DFT results

With LDA, we obtain for the I<sub>Te</sub> defect (3-fold site) in In<sub>3</sub>Te<sub>4</sub> [#166] (1 out of 16) a DOS within ~0.4 eV of E<sub>F</sub> of 0.263 states/eV per atom.
Calculations on IrNb [#51] with TM yield a DOS within ~0.4 eV of E<sub>F</sub> of 0.866 states/eV per atom.
With PBEsol, we obtain for K substituting for Sr in LiSr2RuO6 [P21/c] (1 in 8) a DOS within ~0.4 eV of E<sub>F</sub> of 0.457 states/eV per atom, a net spin magnetic moment per cell of 0.000 μB and a highest spin moment of any atom of 0.000 μB.
Calculations on the Si<sub>Sb</sub> defect (next to 4 Sb and 6 Zr) in Sb<sub>4</sub>Zr<sub>3</sub> [#139] (x_Si = 25%) with LDA yield a DOS within ~0.4 eV of E<sub>F</sub> of 0.554 states/eV per atom.
With LDA, we obtain for a neutral Al vacancy in InAlBSb3 [Imm2] (30-atom cell) a DOS within ~0.4 eV of E<sub>F</sub> of 0.258 states/eV per atom.
Calculations on the V<sub>Mg</sub>[0] defect in AgBaMg [#139] (simulation box of 30 atoms) with HSE06 yield a DOS within ~0.4 eV of E<sub>F</sub> of 0.636 states/eV per atom.
Calculations on tellurium substituting for chlorine (TeCl) (site 1 of 3) in orthorhombic Ru<sub>2</sub>Cl<sub>5</sub>Br [Amm2] (1 in 20) with rev-vdW-DF2 yield a DOS within ~0.4 eV of E<sub>F</sub> of 0.677 states/eV per atom.
With r2SCAN+D3(BJ)-ATM, we obtain for the Au<sub>Li</sub> defect in Li<sub>3</sub>O<sub>12</sub>SrTa<sub>4</sub> [#204] (1 out of 6) a DOS within ~0.4 eV of E<sub>F</sub> of 0.143 states/eV per atom.
Calculations on a neutral Bi vacancy in BiTeS2O [P4/nmm] (40-atom cell) with LDA yield a DOS within ~0.4 eV of E<sub>F</sub> of 0.257 states/eV per atom.
With BEEF-vdW, we obtain for Bi2Te3-type In2Te3 [R-3m] a DOS within ~0.4 eV of E<sub>F</sub> of 0.389 states/eV per atom.
Calculations on the Hf<sub>Ti</sub> defect (next to 2 As, 3 Ga and 10 Ti) in As<sub>3</sub>Ga<sub>3</sub>Ti<sub>10</sub> [#189] (1 out of 20) with rev-vdW-DF2 yield a DOS within ~0.4 eV of E<sub>F</sub> of 0.789 states/eV per atom.
Calculations on the Mo<sub>W</sub>[0] defect in CMoW [#164] (simulation box of 24 atoms) with r2SCAN+SOC yield a DOS within ~0.4 eV of E<sub>F</sub> of 0.480 states/eV per atom.
With PBEsol, we obtain for Mg<sub>2</sub>Pd<sub>3</sub>Sc<sub>3</sub> [#193] a DOS within ~0.4 eV of E<sub>F</sub> of 0.750 states/eV per atom.
Calculations on Zn substituting for Ga (10-fold site) in CaAg6Ga4 [P-6m2] (25% Zn) with r2SCAN yield a DOS within ~0.4 eV of E<sub>F</sub> of 0.333 states/eV per atom.
With HSE06, we obtain for the Cu<sub>Ag</sub> defect (site 1 of 3) in Ag<sub>5</sub>Pd<sub>2</sub> [#12] (1 out of 20) a DOS within ~0.4 eV of E<sub>F</sub> of 0.219 states/eV per atom.
With r2SCAN, we obtain for the Fe<sub>Ir</sub> defect in IrLiO<sub>6</sub>Sr<sub>3</sub> [#167] (1 out of 4) a DOS within ~0.4 eV of E<sub>F</sub> of 0.276 states/eV per atom, a degree of spin polarisation around E<sub>F</sub> of -95.97 %, a net spin magnetic moment per cell of 9 μB and a highest spin moment of any atom of 2.442 μB.